First-principles data

| Formula | Case | Functional | Remark | Gibbs energy of the reactant complex relative to the separated reactants (25 °C) [kJ/mol] | Gibbs energy of the transition state relative to the separated reactants (Sc-O breaks, 25 °C) [kJ/mol] | Gibbs energy of the product complex relative to the separated reactants (25 °C) [kJ/mol] |
|---|---|---|---|---|---|---|
| hydrolytic cleavage of the scandium–oxygen bond of the Sc2O3 model compound Sc(OH)2(H2O)-OSc(OH)2(H2O) by H3O⁺ in aqueous acid | 3 further explicit waters, etchant at 1 mol/L, hydrolysis | LC-ωPBE-D3(BJ)/SMD//B3LYP-D4 | this method missed its lab check; includes the metal's uptake of water; the metal may hold too few waters; forms with a further bridge, which can be much lower, were left out | -106.9 | -46.2 | -55.2 |